Simulation summary

According to PBEsol, at 300 K with vibrations, NaAlS2 (R-3m) has a PBEsol volume at 300 K including vibrational effects of 18.07 Å3/atom.